α-Al2O3 (space group R-3c), iridium incorporated on the aluminum sublattice (Ir_Al), most favourable atomic arrangement for each defect charge by HSE (remark: not checked against measurements) -> relaxation volume (charge +1, Fermi level at the valence band top) 6.6 Å³, relaxation volume (charge +1, Fermi level at the conduction band bottom) 14.8 Å³